| Compound | Symmetry | Case | Method | Result | measured |
|---|---|---|---|---|---|
| Ruddlesden–Popper V2Sr3O7 | I4/mmm | nitrogen substitutional on oxygen (N_O) (site 3 of 3), 14.3% N | LDA | net spin moment of the cell 0.001 μB; largest spin moment on one atom 0.000 μB | - |
| 2H-SnS2 | P-3m1 | sheet, 1 layer | HSE06@PBE | ionization energy 7.34 eV | SnS2 (P-3m1): ionisation energy 6.54 eV |